DFT results

compound, space group, case, method, remark, result
β-Si3N4(0001) with 6.0 NH2 and 6.0 NH per nm², -, "O atom (in O2; bonded to O) of reacted O3 (split into O2 (on Si) and H2NO (with NH2 from the slab, with no bond to the surface)), coverage 0.67 per nm²", HSE06 ΔSCF on r2SCAN+rVV10 geometries, "its lab check passed, but had no case like this; other products may be lower; less sure, as electrons probably drifted into a level that the hole pulls down", "O 1s core ionization energy (relative to the vacuum level of the surface with no adsorbate, calibrated using one experimental peak) 535.79 eV"
germanium-I, -, "Na in an interstitial position, net charge +1 per defect, number density 1 x 10^20/cm^3, scattering by free charge carriers excluded", PBEsol (partly with r2SCAN force constants) + T-matrix and Boltzmann transport, the same calculation in r2SCAN missed its lab check on dopants that give free carriers; the host's gap nearly or wholly closes in this functional, mean inverse phonon lifetime at 0.5 THz from defect-induced force-constant changes alone 0.0082 ns⁻¹; mean inverse phonon lifetime at 1 THz from defect-induced force-constant changes alone 0.17 ns⁻¹; mean inverse phonon lifetime at 1.5 THz from defect-induced force-constant changes alone 1.9 ns⁻¹; mean inverse phonon lifetime at 2 THz from defect-induced force-constant changes alone 24 ns⁻¹; mean inverse phonon lifetime at 3 THz from defect-induced force-constant changes alone 72 ns⁻¹; mean inverse phonon lifetime at 4 THz from defect-induced force-constant changes alone 19 ns⁻¹
adsorbed CF2 on fluorinated bixbyite-phase Y2O3(111) with a bridging F density of 3.1 nm⁻², -, "coverage 0.52 × 10¹⁴ cm⁻², molecular state", r2SCAN+rVV10, "not checked against measurements; at best metastable, as a reacted form is lower in r2SCAN+rVV10", Ead (negative values indicate attraction to the surface) -2.36 eV
an O vacancy near the interface of amorphous SiO2 on amorphous InGaZnO4, -, "1.3 Å into the amorphous InGaZnO4 from interface 1, at a site bonded to 1 Ga + 2 In", HSE, one site in one model; not converged with the cell's size; a lower structure may be missing; this method missed its lab check, effective correlation energy U for defect charge q = +1 -1.31 eV
ZrSiO4, I41/amd, "interstitial Cu, in the lowest form on its migration path", HSE, not checked against measurements, "minimum principal component of the elastic dipole tensor, charge state +1, Fermi level at the valence band maximum (positive for expansion) 6.4 eV; median eigenvalue of Pij for q = +1 and EF = Ev (positive = lattice expansion) 11.1 eV; largest principal value of the elastic dipole tensor in charge state +1 with the Fermi level at the VBM (positive for lattice expansion) 13.0 eV"
aqueous cleavage of the Hf-O bond of Hf(OH)3-OAl(OH)2(H2O) (a cluster model of doped or mixed HfO2) by HF with H3O⁺, -, "extra explicit H2O: 3, etchant: 1 mol/L, preassociated, pathway: metal binds incoming ligand first", ωB97M-V/C-PCM//B3LYP-D4, "this method missed its lab check; includes the metal's uptake of water; the metal may hold too few waters; forms with a further bridge, which can be much lower, were left out", "G_rel of the reactant complex (RC) at 25 °C, with the infinitely separated reactants set to zero -129.7 kJ/mol; Gibbs energy of activation Δ‡G for TS1 measured from the isolated reactants (formation of the Hf-F bond, 25 °C) -82.9 kJ/mol; ΔG(separated reactants → intermediate) at 25 °C, with the bond still intact and a new ligand other than water on the metal -181.5 kJ/mol; ΔG‡(TS2) with respect to the separated reactants for Hf–O bond scission at 25 °C -133.1 kJ/mol; relative Gibbs energy of the post-reaction complex (25 °C, separated reactants as zero) -168.0 kJ/mol"
interstitial oxygen close to the interface between Al2O3 and GaN(0001), -, "3.1 Å into the amorphous Al2O3 from interface 1, the Ga face, (0001), of GaN against Al2O3, bonded to 2 Al + 1 O at charge 0, bonded to 3 Al at charge -2", HSE, one site in one model; a metastable level; this method missed its lab check; includes rebonding, "1D configuration coordinate offset ΔQ, charge states 0/-1 5.0 amu^½ Å"
C2H2 adsorbed on Rh(111) with an I precoverage of 4.0 nm⁻², -, surface cell area 1.01 nm², optB88-vdW//rev-vdW-DF2, the same calculation in rev-vdW-DF2 missed its lab check on clean surfaces, "adsorption energy, with more negative values meaning stronger binding -2.14 eV; change in E_ads with respect to the pristine surface (positive = less strongly bound) 0.58 eV"
Ga–O bond cleavage in Ga(OH)2(H2O)-OGa(OH)2(H2O) (Ga2O3 cluster model) by HO2⁻ in aqueous solution with the anion's O–O bond left intact, -, "3 additional explicit waters, etchant concentration 1 mol/L, via initial coordination of the entering group to the metal", LC-ωPBE-D3(BJ)/SMD//B3LYP-D4, "this method missed its lab check; the change with temperature is unreliable; the metal has fewer neighbors than in many solids, so may react far more easily than its film; the metal may hold too few waters; ωB97M-V's barriers on metals are below measured ones; forms with a further bridge, which can be much lower, were left out", log10(k_Eyring/s⁻¹) per bond at 80 °C with 1 mol/L etchant 5.9
pristine W(110), -, "reaction MoOCl4 → MoOCl3* + Cl* at a full inhibitor layer of butylphosphonic acid (bound by BuPO3H2 → PC4H10O3* + ½ H2; 5.4 per nm²), less one molecule per cell,, 1.48 nm² surface unit cell, gas-phase pressure of 10 Pa", transition-state theory on r2SCAN+rVV10, "not checked against measurements; a product has no bond to the surface, and might desorb; each molecule is taken to wait as the bound ion; the inhibitors move aside, over an unknown barrier; the reference layer relaxed to a lower form; with estimated vibrations", log10 of the reverse rate constant in s⁻¹ at 400 °C 5.2
the reaction SiClN(CH3)2* → N(CH3)2* + SiCl* on Co/Si-terminated CoSi(100), -, -, optB88-vdW//rev-vdW-DF2, the same calculation in rev-vdW-DF2 missed its lab check, forward activation barrier from the adsorbed reactant 0.81 eV
clean Si(001) 2×1, -, "reaction BH3(g) → BH2* + H* (dissociative adsorption; BH2 goes to the Ge atom and H to the Si atom) at neighbouring atoms of two dimers in one row (bare Si and bare Ge), 2.36 nm² surface cell", HSE06-D3(BJ)//r2SCAN+rVV10, r2SCAN+rVV10 missed its lab check on barriers; a higher saddle may lie on the way; the saddle covers only a later part of the step, "energy barrier measured from the adsorbed state 1.15 eV; apparent barrier referenced to separated reactants -0.99 eV; Ea,rev 0.34 eV"
"h-BN-like GaN with 33.3% Nd substitution on the cation sublattice, layers constrained to be planar", -, "zero stress, one Ga32Nd16N48 special quasirandom structure (SQS)", GGA-PBEsol, not checked against measurements, relative energy with respect to the wurtzite phase 274.1 meV per formula unit
the aqueous equilibrium [CeF(H2O)7]³⁺ + F⁻ ⇌ [CeF2(H2O)6]²⁺ + H2O, -, -, ωB97M-V/C-PCM//B3LYP-D4 with no outer waters, the same calculation in ωB97M-V/SMD missed its lab check, log10 of the complex formation constant at 25 °C 35.3
amorphous In-Zn oxide (In:Zn = 1:3), -, "O atom (bonded to 2 In and 1 Zn; to 2 In and 2 Zn without the defect; 3.44 Å from the defect) at interstitial H (charge -1; as a hydroxyl; nearest metals Zn at 2.2 Å, Zn at 2.4 Å, Zn at 2.4 Å, In at 2.6 Å and Zn at 2.7 Å)", r²SCAN, "such values missed their lab check; a learned potential made the glass; it may ionize in a larger cell; metals trap two of the electrons, and in HSE06 such forms are almost never as stable as charge +1; includes a lasting rearrangement of the glass; the sign means little, as η is near 1", ¹⁷O quadrupolar coupling constant C_Q -1.04 MHz; η (EFG) 0.98
amorphous InGaZnO4, -, "O atom (neighbours Ga at 1.91 Å (which has 4 O), Ga at 1.94 Å (4 O), In at 2.20 Å (5 O), Zn at 2.24 Å (4 O); 3.59 Å from the defect) at an O vacancy (charge 0; the missing O was bonded to 1 In, 1 Ga and 2 Zn; nearest metals Ga at 1.7 Å, Zn at 1.8 Å, Zn at 2.3 Å, In at 2.4 Å and Zn at 3.2 Å), 1 eV broadening, energy scale calibrated to ZnO's measured peak", LAK with a full core hole on r2SCAN geometries, such values missed their lab check; a learned potential made the glass, photon energy at which the O K-edge absorption cross section first reaches 0.25 Mb 532.79 eV; spectral centroid Ec of the oxygen K-edge absorption in the range 528 to 548 eV 538.40 eV; location of the 1st of 3 maxima in the O K-edge absorption cross-section 534.5 eV; absorption peak position E_peak at the O K edge (peak 2 of 3) 538.4 eV; O K-edge XANES peak position (peak 3 of 3) 544.6 eV